First-principles data

According to mBEEF, a neutral vacancy on the nitrogen sublattice (site 1 of 4) in Mg$_2$SnSiN$_4$ (P2$_1$, no. 4) (32-atom cell, from the pure elements) (remark: doubtful: it includes the strain energy of another functional's geometry) has a formation energy of 2.37 eV.

At the HSE level, a neutral S vacancy (site 2 of 2) in NiAgS4 (P2/c) (24-atom cell, from the pure elements) (remark: doubtful: it includes the strain energy of another functional's geometry) shows a formation energy of 0.44 eV.

According to optB88-vdW, a neutral Te interstitial in Sn2Ge3Te5 (Cm) (40-atom cell, from the pure elements) (remark: doubtful: it includes the strain energy of another functional's geometry) has a formation energy of 3.20 eV.

At the GGA-PBEsol level, a neutral vacancy on the barium sublattice in BaPt$_2$As$_2$ (I4/mmm, no. 139) (30-atom cell, from the pure elements) shows a formation energy of 4.19 eV.